We ran PBEsol on NaZnAs in P4/nmm, no. 129 and found that its average volume per atom is 20.0 Å3/atom. We ran PBEsol on ZrWN in P3m1 (on the lattice of ZrWC) and found that its avg. NN distance rNN is 2.169 Å and its mean distance d_avg of the 6 nearest atoms from the N site is 2.190 Å.